formula, symmetry, system, functional, "near-Fermi-level density of states (DOS, window half-width ≈ 0.4 eV) [states/eV per atom]"
Sn3Si5C4Ge4, No. 156, P = 5 GPa, DFT-r2SCAN, 0.135